Simulation summary

## zinc-blende AsGa, W_Ga, defect density 1e20 cm-3, +1 charge state, 2 unpaired spins, electron-phonon scattering not included
HSE06 (partly with r2SCAN force constants) + T-matrix and Boltzmann transport results
remark: the same calculation in r2SCAN missed its lab check on dopants that give free carriers; leaves out scattering by the defect's spin or reorientation
κ_lat at 300 K with the defects modeled as pure mass disorder: 28.5 W/mK

## gaseous MoO2MeCl, name: chloro(methyl)dioxomolybdenum
B2GP-PLYP-D3(BJ)//ωB97X-D3(BJ) results
remark: not checked against measurements; spin-contaminated
first vertical ionization energy: 11.86 eV

## isolated neutral K–Kr diatomic system, CM-frame energies, classical scattering off the repulsive wall of the lowest electronic state found
scalar-relativistic CCSD(T) results
remark: not checked against measurements
momentum-transport cross section for collisions at 100 eV: 4.58 Å²
momentum-transport cross section for collisions at 300 eV: 2.55 Å²
momentum-transport cross section for collisions at 1000 eV: 1.20 Å²

## bare Ru(0001) surface, Si atom (in C3H9Si; bonded to 3 C, and to Ru of the surface) of the adsorbed product of the step SiMe3(NMe2) → SiMe3* + NMe2*, adsorption density 0.99 nm⁻²
RPBE ΔSCF on r2SCAN+rVV10 geometries results
remark: its lab check passed, but had no case like this; the product may have lower forms
Fermi-referenced Si 2p3/2 XPS binding energy calibrated to a single measured peak: 99.08 eV